1. LaInZnTe₃ (P2₁/m): mBJ electron effective mass 0.32 m0
2. Hg$_{2}$TeBr$_{3}$ (P2$_{1}$/c), neutral interstitial Li, 24 atoms per supercell: r2SCAN+D3(BJ) M$_{tot}$ per cell 1 μB, maximum local spin moment 0.310 μB
3. Al$_{3}$CuPt$_{2}$ (P$\bar{4}$m2), Ga substitutional on Al (next to 4 Pt), 1 of 12 replaced: r2SCAN energy of substitution 0.49 eV
4. Ir$_{2}$Ca$_{2}$O$_{7}$ (I4$_{1}$/amd), N substitutional on O (next to 2 Ir), 1 of 28 replaced: r2SCAN electronic DOS in a window of about ±0.4 eV centered on the Fermi energy 0.597 states/eV per atom
5. Sc$_{4}$NS (C2/m), (010) facet, d$_{slab}$ = 5.0 Å: HSE06 calculated energy band gap 0.00 eV
6. Ti8Si2C3N (Cm): vdW-DF3-opt2 (remark: doubtful: it includes the strain energy of another functional's geometry) formation energy per atom -1.02 eV per atom
7. Zr2ZnC (Cmcm), (001) surface, 9.1 Å film: PBEsol electronic DOS in a window of about ±0.2 eV centered on the Fermi energy 0.663 states/eV per atom
8. CaF2-type UN$_{2}$, O substitutional on N, 1 of 32 replaced: PBEsol (remark: doubtful) energy of substitution -2.97 eV